First-principles data

Formula & Space group & Case & Functional & Remark & Result \\
\hline
WN & Pm-3m, cubic & interstitial Sn atom (Sn_i) & r²SCAN & not checked against measurements; it pushes an atom of W off its site & solution energy of Sn relative to bulk Sn 4.80 eV \\
non-crystalline Ga-Zn oxide of metal composition Ga:Zn = 1:2 & - & Zn atom (bonded to 4 O at 1.84 to 2.17 Å), defect-free, quenched sample 3 & r²SCAN & such values missed their lab check; a learned potential made the glass & C_Q (e²qQ/h) of ⁶⁷Zn -28.3 MHz; EFG asymmetry parameter η 0.87 \\
the reaction SiH3CH3* → SiH2CH3* + H* on Si-terminated C54-TiSi2(111) precovered with 4.4 CH3CH(CH3)O per nm² & - & 1.36 nm² cell & harmonic transition-state theory on optB88-vdW//rev-vdW-DF2 & the same calculation in rev-vdW-DF2 missed its lab check on clean surfaces' barriers; the layer has a lower arrangement that the search missed; the saddle has no imaginary mode on a rigid slab; the surface itself rearranges; counts from the reactant's rearranged layer; the top may be too high, as its layer is in a higher form than the reactant's; the search may have missed a lower arrangement of the layer; may be too fast, as any rise to the separated fragments isn't counted; a reactant or product has no intact minimum & log10 γ (reaction probability per gas-phase collision with the surface, no blocking by the layer, 300 °C) -13.4 \\
La-for-Hf substitution at the (010)-plane 180° ferroelectric domain wall in o-phase (Pca2_1) Hf0.5Zr0.5O2 & - & with the tetragonal pattern kept and the polar layers in register, cations ordered in planes that alternate along c, at -1% biaxial strain across the polar axis, charge -1, defect at (0, 0, 0) of the non-polar parent's cell, one defect per 53 Å² of wall & PBEsol on r²SCAN+rVV10 geometries & not checked against measurements; uncorrected for its images' field, which can attract the wall & absolute difference in defect energy between the two domains 0.000 eV \\
SiO2 (amorphous, surface OH: 4.1 nm⁻²) & - & band of the Si-O stretch of OH bonded to Mo and Si (one mode per cell) at the reacting site before the step O-H* + O-MoCl4* → (O)2MoCl3* + HCl (earlier: MoCl5 binds at O-H and loses Cl as HCl), 1.5 nm² cell & GGA-PBEsol & one small patch, and a learned potential made the glass & mean length of the bonds involved in the stretch 1.674 Å \\
reaction Ir(C2H4)2(acac)(g) + 43/2 O3(g) → Ir(s) + 7 CO2(g) + 2 CO(g) + 43/2 O2(g) + 15/2 H2O(g) & - & acac: acetylacetonate & ωB97M(2) with measured sublimation enthalpies & the same calculation in ωB97M-V missed its lab check & heat of reaction at 298 K (ΔH) -85.48 eV \\
interstitial H in amorphous In-Sn-Zn oxide (In:Sn:Zn = 4:1:1) & - & mean over sites & HSE06 + transition-state theory with r²SCAN prefactors & a learned potential made the glass; not checked against measurements; only 5 of 18 sites gave a value; in r2SCAN it would probably ionise first at some sites; a larger cell would probably lower r2SCAN's barrier at most sites & base-10 logarithm of the transition-state-theory rate (per second) for metal-bound H to hydroxyl conversion over the lowest barrier, q = -1, 100 °C 3.5; base-10 logarithm of the transition-state-theory rate (per second) for metal-bound H to hydroxyl conversion over the lowest barrier, q = -1, 250 °C 6.4; base-10 logarithm of the transition-state-theory rate (per second) for metal-bound H to hydroxyl conversion over the lowest barrier, q = -1, 400 °C 8.0 \\
SiMe3(NHSiMe3) adsorbed on bare hexagonal La2O3(0001) & - & coverage 0.83 per nm², intact & r²SCAN+rVV10 & - & energy cost of deforming the surface to its adsorbed geometry 0.07 eV; adsorbate contribution to the deformation energy 0.26 eV; interaction term of the adsorption energy, with adsorbate and surface in their deformed geometries -1.19 eV; nonlocal correlation contribution to the adsorption energy (dispersion) -0.61 eV \\
Ru(C6H6)* ⟶ Ru* + C6H6* dissociation on the mixed Al/Ru-terminated (110) facet of RuAl & - & - & rev-vdW-DF2 & - & ruthenium-carbon distance in the activated complex (bond being broken) 2.87 Å; magnitude of the TS imaginary frequency with the slab atoms held fixed 143 1/cm; net QTAIM charge on the adsorbate in the transition state -1.39 e; zero-point vibrational energy correction to the forward reaction barrier -0.09 eV \\
SiCl4* dissociating to SiCl3* + Cl* on Co/Si-terminated CoSi(100) at 0.6 iPr-dad/nm² & - & 1.56 nm² cell, iPr-dad: 1,4-diisopropyl-1,4-diazabutadiene & RPBE//rev-vdW-DF2 & DFT didn't follow the whole path; the clean surface's cell may differ in width & change in transition-state energy from the clean surface, with both energies relative to the gas -0.08 eV \\
amorphous Ta2O5 with 4.7 OH per nm² & - & N atom (in C5H16NSi, which has no bond to the surface; bonded to H, 2 C and Si; donating an H bond to O) of reacted SiMe3(NMe2) (turned into C5H16NSi (with H from the slab, with no bond to the surface)), coverage 0.79 per nm² & r²SCAN on r²SCAN+rVV10 geometries & one small patch, and a learned potential made the glass; the surface is metastable, as it has a lower form; other products may be lower & Bader atomic charge q(N) in the electronic ground state -1.46 e; Bader atomic charge q(N) in the core-hole final state, hole charge counted -1.33 e; Bader electrons gained by the adsorbate upon core-hole creation (overestimates the charge transfer) 0.11 \\
gas-phase reaction Ru(C2H5)Cp(CO)2 + SiH3NHSiH3 → Ru(N(SiH3)2)Cp(CO)2 + C2H6 & - & second reactant: a molecular model of an imide bridge; surface modeled: silicon nitride & ωB97X-D3(BJ) & - & entropy of the singlet transition state for step 1 of 2 relative to the separated reactants at 298 K and 1 bar -184.9 J/(mol K); ZPE(TS) − ΣZPE(separated reactants) for step 1 of 2 on the singlet path -9.0 kJ mol⁻¹ \\
MgCl2 (10-14) & - & reaction Mg* + SMe2(g) → Mg(SMe2)* at a top Mg atom (originally bonded to 5 Cl), 1.56 nm² cell & HSE06-D3(BJ)//r²SCAN+rVV10 & not checked against measurements & reaction energy of the ligand's uptake -0.96 eV \\
anatase TiO2:La,V (1 La and 1 V at Ti sites, 16-formula-unit cell) & - & lowest arrangement found, stress-free, space group P1 & r²SCAN+rVV10 & not checked against measurements & V effective coordination number 4.4; largest V displacement magnitude u_max from ideal positions 0.48 Å; mean distance between lanthanum and its coordinating neighbours 2.311 Å; d_min of La bonds 2.219 Å; La effective coordination number 5.7; largest La displacement magnitude u_max from ideal positions 0.27 Å \\
amorphous ZrO2 on amorphous SiO2 & - & Si atom (bonded to 1 H at 1.44 Å and 3 O at 1.60 to 1.64 Å; bonded to the added H; 3.0 Å into the amorphous SiO2 from the interface) at interstitial H (charge -1; 2.5 Å into the amorphous SiO2 from the interface) in a stack & r²SCAN ΔSCF on HSE06 geometries & atoms' shifts narrowly missed their lab check; one small model of the interface; the frozen core made Si's shifts 12% too large in test molecules; not converged with the cell's size & Si 2p core-level shift relative to the same atom in the defect-free structure -0.88 eV \\
pristine (0001) facet of β-phase Si3N4 & - & N atom (bonded to 2 C and Hf, and to Si of the surface; one of 3 alike) of intact adsorbed Hf(NEtMe)4, coverage 0.67 per nm² & PBEsol ΔSCF on r²SCAN+rVV10 geometries & its lab check passed, but had no case like this; the surface is metastable, as it has a lower form; partly dissociated, with a bond stretched by over 18% & N 1s binding energy (referenced to the vacuum level of the adsorbate-free surface, calibrated to one measured line) 404.68 eV; N 1s chemical shift referenced to the substrate's own N 1s line 1.87 eV \\
rhombohedral LaAlO3 & R-3c & Zn on Al's site, charge -1, atom: O with 1 Al at 1.83 Å, 1 Zn at 2.03 Å and 4 La at 2.44 to 2.90 Å, 2.0 Å from the defect & HSE06 ΔSCF on r²SCAN geometries & such values missed their lab check & O 1s core-level shift (CLS) referenced to the ideal bulk crystal -0.48 eV \\
non-crystalline In-Zn oxide of metal composition In:Zn = 1:5 & - & O atom (bonded to 4 Zn; 3.50 Å from the defect) at an O vacancy (charge 0; the missing O was bonded to 4 Zn; nearest metals Zn at 1.7 Å, Zn at 1.7 Å, Zn at 1.8 Å, Zn at 2.4 Å and Zn at 3.2 Å) & HSE06 on r²SCAN geometries & such values missed their lab check; a learned potential made the glass & electric quadrupole coupling constant C_Q of the O-17 nucleus -2.17 MHz \\
Fe ad-cluster of 6 atoms on Ti(0001) & - & lowest form found, unreacted with the surface & r²SCAN+rVV10 & this method missed its lab check; a larger cell may hold a lower, longer shape; rests on an intact structure that is metastable against reacting with the surface; the slab's magnetism may be an artefact; its magnetic state differs between methods & dissociation energy into adsorbed 3-atom and 3-atom clusters 0.39 eV \\
Si(100)-(2×1), with one H on each dimer atom & - & band of the bend of CH bonded to two C and Ru (the 4th highest in wavenumber of 5 such; 4 modes per cell) at the reacting site after the step Si-H* + Ru(EtCp)(dmpd) → Si-Ru(EtCp)* + Hdmpd (dmpd = 2,4-dimethylpentadienyl), 1.2 nm² cell & r²SCAN+rVV10 & not checked against measurements; the product may have lower forms & infrared band strength per cell for out-of-plane polarisation 4.9 km/mol \\
fluorinated (111) facet of bixbyite-structured Y2O3 carrying 3.1 bridging fluorine atoms per square nanometer, after taking up 2.1 HF per square nanometer & - & 1.94 nm² cell & r²SCAN+rVV10 & - & ΔV_vac relative to the unmodified surface, referenced to the bulk-like potential in the slab interior -0.71 eV \\
argutite (GeO2) & - & W substitutional on Ge (WGe) & r²SCAN & this charge state isn't settled & shortest W–O bond length, q = +2 1.90 Å; W dopant offset from the lattice site at q = +2 0.00 Å; shortest W–O bond length, q = +1 1.93 Å; W dopant offset from the lattice site at q = +1 0.00 Å \\
HCOOH* → HCO* + OH* on C6H6-precovered Mo(321) (1.2 C6H6/nm²) & - & 1.67 nm² cell & harmonic transition-state theory on rev-vdW-DF2 & this method missed its lab check on clean surfaces' barriers & decadic logarithm of the forward rate coefficient in s⁻¹ at 200 °C 10.7; decadic logarithm of the forward rate coefficient in s⁻¹ at 300 °C 11.1; decadic logarithm of the forward rate coefficient in s⁻¹ at 400 °C 11.4; log10 kb (s⁻¹ per site, unit coverages) at 300 °C -4.4 \\
vacancy-compensated HfO2:Y (space group P42/nmc, 12.5 at.% Y on a cation basis, 3.12% of O sites empty, dopants successively filling neighboring cation planes ⊥ b of the polar phase) & - & stress-free, Hf28Y4O62 cell & r²SCAN & the tetragonal cell is distorted, and is tetragonal only on average & smallest of the three pseudocubic lattice parameters 5.117 Å; intermediate edge length of the pseudocubic cell 5.123 Å; longest pseudocubic lattice constant 5.152 Å \\
Ni(EtCp)2 adsorbed on Al-terminated NiAl(100) & - & - & detailed balance with unit sticking on optB88-vdW//rev-vdW-DF2 & the same calculation in rev-vdW-DF2 missed its lab check on binding energies & log10(k_des/s⁻¹) at 200 °C -5.2; log10(k_des/s⁻¹) at 300 °C -0.8; log10(k_des/s⁻¹) at 400 °C 2.2 \\
amorphous-phase GeSe & - & reaction Ge-Ge + CH3OH → Ge-OCH3 + H-Ge of one molecule with one Ge-Ge bond, at one 2.47 Å bond picked as typical, with the attacked Ge bonded to 2 Se and 2 Ge, and the leaving Ge to 2 Se and 2 Ge at angles of 91°, 102° and 151° to the bond & r²SCAN on r²SCAN+rVV10 geometries & barely checked against measurements; a learned potential made the glass; probably about 0.2 eV too low, to judge by coupled cluster on molecules & energy of the activated complex relative to the free gas and the bare glass 2.39 eV; activation barrier ΔE‡ referenced to the molecule's most stable precursor state at the bond 2.73 eV \\
Ru(acac)2(CO)2 adsorbed on Ru(10-11) & - & acac: acetylacetonate & RPBE//rev-vdW-DF2 & the same calculation in rev-vdW-DF2 missed its lab check & ΔE_ads (negative for stable adsorption) -0.22 eV; formation energy (reference phases: Ru(s), CH4(g), H2O(g), H2(g)) 16.24 eV \\
wurtzite ZnO & P63mc & Ni on Zn's site, charge 0, spin 1, about Cs symmetry, nucleus: Zn with 4 O at 1.97 to 1.98 Å, 3.28 Å from the atom with the most spin, mean of 2 alike & HSE06 & rough, as it's sensitive to the k-mesh; the isotropic part lacks core polarization & a_iso(⁶⁷Zn) -0.95 MHz; b(⁶⁷Zn) (hyperfine convention A∥ = a + 2b) 0.13 MHz \\
polar o-HfO2 co-doped with cation-site La (6.25%) and anion-site H (3.12%) & - & stress-free, one quasi-random Hf30La2O62H2 cell, uniform polarization reversal with oxygen crossing the cation planes, through Pbcm & HSE06 on r²SCAN+rVV10 geometries & - & computed energy band gap (at the transition state) 5.74 eV \\
Si-doped GaAlAs2 (P-4m2, 1.4×10²¹ cm⁻³, 12.5% of Ga sites substituted) & - & ordered alloy, periodic array of neutral dopants, at the undoped r2SCAN lattice, no spin-orbit coupling & LAK on r²SCAN geometries & not checked against measurements; the sampled k-points may miss some valleys & Fermi level position with respect to the conduction band edge (EF − Ec) 0.475 eV \\
reaction SiH2I2* → SiHI2* + H* on Ru/Si-terminated CsCl-type RuSi(110) with 6.2 CO per nm² preadsorbed & - & 0.97 nm² cell & RPBE//rev-vdW-DF2 & it may split as it lands; the reactant is unbound in this method, so this means little & activation barrier relative to the adsorbed reactant 0.56 eV \\
organosilicate glass (SiCOH) with CH3/Si = 1 (Si22C22O33H66 model) & - & one Cl2 molecule & rev-vdW-DF2 on r²SCAN+rVV10 geometries & not checked against measurements; the glass is a bond-switching model; for the intact gas, which may also react with the glass; in some cells what the saddle joins is unconfirmed, or the barrier is only a lower bound for its path, or a lower path may be missing, or one of the path's saddles is unconfirmed, so the barrier may be too low, or the top is approximate, as no saddle converged & gas permeation barrier, taken as the maximum insertion energy along the easiest path through the glass with respect to the free gas (median of 5 supercells) 0.51 eV; median percolation barrier for diffusion through 5 glass cells, each measured from its deepest site 0.93 eV \\